PET-OMAD-S (machine-learned potential) predicts that Sc3O (space group P6322) (under biaxial strain of +1.5% in the (0001) plane) has an atomic volume of 17.5 Å³ per atom.